Simulation summary

[MACE-MPA-0 (machine-learned potential)] K3WS4 [I-43m]: formation enthalpy = -0.97 eV atom⁻¹
[PET-OMat-S (machine-learned potential)] Y4Hf2As5P [Cm, monoclinic]: formation enthalpy = -1.39 eV atom⁻¹
[MACE-MPA-0 (machine-learned potential)] Mg4RhNi [I422, tetragonal]: formation enthalpy = -0.30 eV atom⁻¹
[PET-MAD-S 1.6 (machine-learned potential)] Pb3S2Se [P21/m, monoclinic]: formation enthalpy = -0.70 eV atom⁻¹
[PET-OMat-S (machine-learned potential)] Sn2Ge6SeS3Te4 [Pm, monoclinic]: formation enthalpy = -0.18 eV atom⁻¹
[DFT-LDA] BaPt2As2 [I4/mmm, tetragonal] (remark: doubtful: it includes the strain energy of another functional's geometry): formation enthalpy = -0.78 eV atom⁻¹
[HSE] Ti4SiN2 [Cmcm, orthorhombic]: formation enthalpy = -1.41 eV atom⁻¹
[HSE] Cs2KMoBr6 [Fm-3m, cubic]: formation enthalpy = -1.56 eV atom⁻¹
[GGA-PBEsol] Ir2Rh2Zn2AlIn [P-42m, tetragonal]: formation enthalpy = -0.45 eV atom⁻¹
[DFT-LDA] NaGeSb [P63mc, hexagonal] (remark: doubtful: it includes the strain energy of another functional's geometry): formation enthalpy = -0.18 eV atom⁻¹
[GGA-PBEsol] HfMoSi [P-62m]: formation enthalpy = -0.68 eV atom⁻¹
[r²SCAN] Ti2Ir2SiGe [P-6m2, hexagonal]: formation enthalpy = -0.83 eV atom⁻¹